Simulation summary

A sheet of HfTeSe2 was studied in DFT-PBE, where its calculated band gap equals 0.0 eV.
HfNb3Si4 (Pmmm) (at a pressure of 12 GPa) was studied in DFT-PBEsol, where its volume equals 15 Å³/atom.
BaSnO2Se (P4/mmm) was studied in MACE-MPA-0 (machine-learned potential) (remark: without LO-TO splitting), where its top optical phonon equals 321 cm-1.
triiron carbide (Fe3C) (Pnma) (biaxially strained by +1.5% in the (100) plane, cell otherwise fixed) was studied in DFT (LDA), where its density of states within about 0.4 eV of the Fermi level equals 0.812 states/eV per atom, its spin polarisation near the Fermi level equals -19.78 % and its largest spin moment on one atom equals 1.995 μB.
W2AuAl5 (P4/mmm) (under biaxial strain of +1.5% in the (001) plane) was studied in optB88-vdW (remark: doubtful), where its density of states within about 0.2 eV of the Fermi level equals 0.189 states/eV per atom.
KNaGeAs2 (Ima2) was studied in DFT-PBE, where its longest distance from As to its first shell of neighbours equals 2.493 Å.
As measured, unstrained ZnS (sphalerite, F-43m) has a band gap of 3.6 eV (at Γ). Within GW (G0W0 from PBE), zinc blende ZnS (+2% axial strain in the [111] direction) is found to have a calculated smallest direct gap of 3.230 eV.
Within DFT-PBE, Mg6ZnO7 (R-3m) (biaxially strained by +2.4% in the (0001) plane, cell otherwise fixed) is found to have a hole mass (harmonic mean over directions) of 3.645 m_e, an energy relative to the unstrained cell of 12.43 meV/atom and a mean in-plane stress, positive in tension of 8.502 GPa.
K2AuBi (F-43m) was studied in DFT-r2SCAN, where its calculated band gap equals 0.0 eV.
Within DFT-PBEsol, BaHgF4 (R-3m) (at a pressure of 4 GPa) is found to have a lattice constant a of 4.117 Å, a lattice constant c of 19.75 Å, a density of 7.113 g/cm³, a mean distance to the nearest neighbour of 2.411 Å, a shortest distance from Hg to its first shell of neighbours of 2.321 Å and a longest distance from Hg to its first shell of neighbours of 2.467 Å.
Within DFT (LDA), SnGe4Te5 (Cm) (+1.2% axial strain in the [100] direction) is found to have an energy relative to the unstrained cell of 0.607 meV/atom and a uniaxial stress, positive in tension of 0.581 GPa.
Within DFT-PBE, TaOTe (Pmn21) (keeping the TaOSe lattice) is found to have a density of states within about 0.2 eV of the Fermi level of 0.588 states/eV per atom.
MnNiSSe (Pmc21) was studied in RPBE, where its net moment equals 0.8 μB/atom.
TaMn3Zn4 (Cmmm) (under biaxial strain of +0.75% in the (100) plane) was studied in DFT-PBEsol, where its longest distance from Ta to its first shell of neighbours equals 2.777 Å and its strain normal to the (100) plane equals -1.264 %.
Within PBE+D3(BJ), ZrPtS4 (P2/c) is found to have a bulk modulus of 38 GPa.
Within DFT-PBEsol, TiVO4 (Cmmm) is found to have an energy of formation of -2.8 eV/atom.